Simulation summary

r²SCAN gives yttrium nickel arsenide (Y3Ni7As4) (C2/m) a reflectance at a wavelength of 450 nm of 45 %, a reflectance at a wavelength of 550 nm of 46 %, a reflectance at a wavelength of 633 nm of 47 % and a reflectance at a wavelength of 650 nm of 47 %.
r²SCAN predicts that Sc4SiTeSe2 (P2/m) has a reflectance at a wavelength of 450 nm of 30 %, a reflectance at a wavelength of 550 nm of 37 %, a reflectance at a wavelength of 633 nm of 39 % and a reflectance at a wavelength of 650 nm of 39 %.
r2SCAN+rVV10 gives niobium nickel selenide (Nb2NiSe6) (C2/m) a reflectance at a wavelength of 450 nm of 34 %, a reflectance at a wavelength of 550 nm of 38 %, a reflectance at a wavelength of 633 nm of 39 % and a reflectance at a wavelength of 650 nm of 40 %.
r²SCAN predicts that LaNi6Al6 (Immm) has a reflectance at a wavelength of 450 nm of 48 %, a reflectance at a wavelength of 550 nm of 51 %, a reflectance at a wavelength of 633 nm of 57 % and a reflectance at a wavelength of 650 nm of 58 %.